{"compound": "olivine-type Mg2SiS4", "space_group": "Pnma", "system": "electrons", "method": "HSE06 with spin–orbit coupling", "thermopower at 900 K for a doping level of 1e+18 cm⁻³ [μV K⁻¹]": -575, "thermopower at 900 K for a doping level of 1e+19 cm⁻³ [μV K⁻¹]": -379, "thermopower at 900 K for a doping level of 1e+20 cm⁻³ [μV K⁻¹]": -201, "thermopower at 900 K for a doping level of 1e+21 cm⁻³ [μV K⁻¹]": -88}
{"compound": "Al2SbAs", "space_group": "I-42d, #122", "method": "HSE06 with spin–orbit coupling", "undoped a-axis Seebeck coefficient at 900 K [μV K⁻¹]": -266, "c-axis Seebeck coefficient α_c (undoped, T = 900 K) [μV K⁻¹]": -146}
{"compound": "YBi2O4Cl", "space_group": "P4/mmm", "system": "at 300 K", "method": "r²SCAN", "ω at 50% κ_ph accumulation (100 nm grains) [cm^-1]": 76, "ω at 90% κ_ph accumulation (100 nm grains) [cm^-1]": 327}
{"compound": "La2BaS4", "space_group": "Pnma, #62", "system": "at 300 K", "method": "r²SCAN+rVV10", "κ_L [W/(m K)]": 2.0, "isotope-pure lattice thermal conductivity (LTC) [W/(m K)]": 2.0, "κ_ph with boundary scattering for 100 nm grains [W/(m K)]": 1.5, "thermal diffusivity α (lattice only) [mm²/s]": 1.4, "constant-volume heat capacity [MJ/(m³ K)]": 1.41, "heat-capacity-weighted mean anharmonic linewidth relative to frequency (%)": 2.0}
{"compound": "HfSc2MnS6", "space_group": "R3, #146", "method": "r²SCAN", "root-mean-square displacement of manganese along the c axis at 298 K [Å]": 0.112, "rms vibrational amplitude of manganese in a direction perpendicular to c at 298 K [Å]": 0.106, "root-mean-square displacement of scandium along the c axis at 298 K [Å]": 0.089, "rms vibrational amplitude of scandium in a direction perpendicular to c at 298 K [Å]": 0.090, "root-mean-square displacement of hafnium along the c axis at 298 K [Å]": 0.082, "rms vibrational amplitude of hafnium in a direction perpendicular to c at 298 K [Å]": 0.085}
{"compound": "SnHfO4", "space_group": "Cmmm, #65", "system": "at 600 K", "method": "r²SCAN", "frequency at 50% cumulative lattice thermal conductivity [cm^-1]": 90, "frequency at 90% cumulative lattice thermal conductivity [cm^-1]": 246}
{"compound": "ZrNi2Sb", "space_group": "P6_3/mmc, #194", "method": "r²SCAN", "vibrational contribution to the free energy at 50 K [meV per atom]": 29, "vibrational contribution to the free energy at 100 K [meV per atom]": 25, "vibrational contribution to the free energy at 200 K [meV per atom]": 6, "vibrational contribution to the free energy at 298 K [meV per atom]": -25, "vibrational contribution to the free energy at 600 K [meV per atom]": -162, "vibrational contribution to the free energy at 1000 K [meV per atom]": -403}
{"compound": "AlMnLa3S7", "space_group": "P6_3, #173", "system": "at 300 K", "method": "r²SCAN", "cubic force at classical thermal amplitudes (% of harmonic)": 18, "four-phonon scattering as a percentage of all scattering of heat-carrying phonons": 5, "coherence contribution to lattice thermal conductivity in percent": 14}
{"compound": "In2Ag5F12", "space_group": "C2/m, #12", "method": "r²SCAN", "In–F nearest-neighbor distance [Å]": 2.04, "Ag–F nearest-neighbor distance [Å]": 2.13}
{"compound": "AgGa2AsSe2", "space_group": "I-4m2", "method": "r²SCAN and r²SCAN+rVV10", "static relative permittivity": 12.0}
{"compound": "rhombohedral perovskite praseodymium aluminate", "system": "at 600 K", "method": "r²SCAN", "ω at 50% κ_ph accumulation (100 nm grains) [cm^-1]": 267, "ω at 90% κ_ph accumulation (100 nm grains) [cm^-1]": 544}
{"compound": "BaIr2P2", "space_group": "I4/mmm", "method": "PBEsol with spin–orbit coupling", "T_c (μ* = 0.10) [K]": 3.1, "T_c (μ* = 0.16) [K]": 1.3}
{"compound": "elpasolite Cs2NaScF6", "space_group": "Fm-3m", "system": "at 300 K", "method": "r²SCAN", "cubic force at classical thermal amplitudes (% of harmonic)": 24, "four-phonon scattering as a percentage of all scattering of heat-carrying phonons": 15, "coherence contribution to lattice thermal conductivity in percent": 12}
{"compound": "Sr3TeSe2", "space_group": "P-3m1", "method": "r²SCAN with spin–orbit coupling", "undoped a-axis Seebeck coefficient at 900 K [μV K⁻¹]": -390, "c-axis Seebeck coefficient α_c (undoped, T = 900 K) [μV K⁻¹]": -1111}
{"compound": "Sr2Si2O5(OH)2·H2O", "space_group": "Fdd2", "method": "r²SCAN", "averaged Sr self-IFC [N/m]": 124, "averaged H self-IFC [N/m]": 209, "averaged Si self-IFC [N/m]": 753, "averaged O self-IFC [N/m]": 346}
{"compound": "NiS6F2", "space_group": "C2/m, #12", "system": "at 300 K", "method": "r²SCAN+rVV10", "median group velocity of heat-carrying phonons along the direction of lowest thermal conductivity [km s⁻¹]": 1.3, "median heat-carrier lifetime in the least thermally conductive direction [ps]": 6.0}